Computed values

Task: estimate the r²SCAN result for Sc2Ni2Si (Immm).
Answer: imaginary dielectric function ε_2 (interband only) at 0.5 eV 37, imaginary dielectric function ε_2 (interband only) at 0.75 eV 35, imaginary dielectric function ε_2 (interband only) at 1 eV 24, imaginary dielectric function ε_2 (interband only) at 1.25 eV 22, imaginary dielectric function ε_2 (interband only) at 1.5 eV 23 and imaginary dielectric function ε_2 (interband only) at 2 eV 16

Task: estimate the r²SCAN result for Ca3AgIn3 (#12).
Answer: mean atomic volume 28.1 Å^3/atom

Q: What does r2SCAN+rVV10 give for Gd4BCl5 (#12)?
A: The formation energy is -1.97 eV atom⁻¹.

Q: What does r²SCAN give for Ca2Sb2O2Se3 (#12)?
A: The electron effective mass m* is 0.32 mₑ.